First-principles data

r2SCAN meta-GGA predicts that HfTiWPd (P4mm) has a density of states within about 0.2 eV of the Fermi level of 0.642 states/eV per atom, a mean Fermi velocity of 4.262 10⁵ m/s, a Drude plasma energy (mean over directions) of 4.719 eV, a Drude plasma energy (in the basal plane) of 5.157 eV, a Drude plasma energy (along c) of 3.690 eV and a resistivity times mean free path, ρλ (mean over directions) of 11.29 10⁻¹⁶ Ω m².